DFT results

Mg$_6$Zn$_4$CdSi (space group Cmmm) / BEEF-vdW (remark: doubtful: it includes the strain energy of another functional's geometry) / formation energy -0.02 eV/atom
Mg3Cd4Se7 (space group R3m) / r2SCAN+SOC (remark: doubtful: it includes the strain energy of another functional's geometry) / formation energy -1.06 eV/atom
Zn$_2$GaSn (space group Pmma) / DFT-HSE06 (remark: doubtful: it includes the strain energy of another functional's geometry) / formation energy 0.13 eV/atom
HfPtS4 (space group C2/m) / GAM (remark: doubtful: it includes the strain energy of another functional's geometry) / formation energy -0.53 eV/atom
Ca$_4$Ni$_4$Cd (space group C2/m) / DFT-r2SCAN / formation energy -0.13 eV/atom
Ag$_7$In (space group Pmmm) / DFT (LDA) (remark: doubtful: it includes the strain energy of another functional's geometry) / formation energy 0.01 eV/atom
Zr$_4$Si$_4$Te$_2$SeS (space group Ama2) / DFT-r2SCAN (remark: doubtful: it includes the strain energy of another functional's geometry) / formation energy -1.05 eV/atom
C$_{17}$H$_{15}$NS$_4$ (space group P1) / rVV10 (remark: doubtful: the cell isn't fully relaxed) / formation energy 0.01 eV/atom
NbMoIr$_2$Co$_4$ (space group Amm2) / DFT-r2SCAN / formation energy -0.17 eV/atom
Cd$_2$Sn$_2$SiO$_8$ (space group C2/m) / DFT (LDA) (remark: doubtful: it includes the strain energy of another functional's geometry) / formation energy -1.84 eV/atom
SrAsF (space group Cmcm) / TPSS (remark: doubtful: it includes the strain energy of another functional's geometry) / formation energy -2.37 eV/atom
HfZr$_2$PtSe$_8$ (space group C2/m) / PET-OMat-S+D3(BJ) (machine-learned potential) / formation energy -1.03 eV/atom